1. SrBiVO5 (P-1): SCAN computed widest DOS gap near the Fermi level EF 3.247 eV, computed HOMO-LUMO energy gap ΔEHL 3.247 eV
2. Mg2Pd4Sn3 (C2/m), (110) surface, 7.8 Å film: SevenNet-l3i5 (machine-learned potential) surface energy 0.69 J m⁻²
3. Ge3 Nb4 Ta1 (I4/mcm, #140), (100) surface, film 10.1 angstroms in thickness: rev-vdW-DF2 (remark: doubtful: it includes the strain energy of another functional's geometry) surface energy 2.63 J m⁻²
4. lanthanum diarsenide (P21/c, #14), (001) surface, film 20.3 angstroms in thickness: LDA ionization potential 3.61 eV
5. Cd3 Se2 Te1 (Fdd2, #43), (010) surface, film 19.8 angstroms in thickness: PBEsol surface energy 0.29 J m⁻²
6. ZrNbSn2S8 (Pm): mBEEF average DOS within approximately ±0.4 eV of the Fermi level 0.207 states/eV per atom
7. strontium zirconate (Pnma, #62), Bi dopant on a Sr site, 1 out of 8: r2SCAN+D3(BJ)-ATM total magnetic moment per cell 1 μB
8. Au1 Cu1 Si2 Y1 (I-4m2, #119), (100) surface, film 12.1 angstroms in thickness: r2SCAN+SOC (remark: doubtful: it includes the strain energy of another functional's geometry) surface energy 1.50 J m⁻²
9. C3 Nb1 Ta2 W1 (R3m, #160), (11-20) surface, film 4.6 angstroms in thickness: optPBE-vdW average DOS within approximately ±0.2 eV of the Fermi level 0.471 states/eV per atom
10. Ba2In2O5 (Ima2), Zn substituting for In (6-fold site), 1 in 8: PET-OMat-S (machine-learned potential) substitution energy E_sub 1.71 eV
11. Pt3 V2 Zn1 (P4/mmm, #123), (110) surface, film 7.7 angstroms in thickness: PBEsol WF 4.89 eV
12. monoclinic silver carbonate: r2SCAN+rVV10 computed widest DOS gap near the Fermi level EF 0.812 eV, computed HOMO-LUMO energy gap ΔEHL 0.812 eV [experimental value: band gap = 2.5 eV (monoclinic)]